We ran HISS on Mg2Sc6O (Fm-3m) and found that its mean atomic volume is 21.0 Å3/atom.
We ran PET-MAD-S 1.6+D3(BJ) (machine-learned potential) on Ag2SnGeBr6 (R3) (-1.5% uniaxial strain parallel to [0001]) and found that its softest optical mode frequency at q = 0 (negative if unstable) is 23.33 1/cm.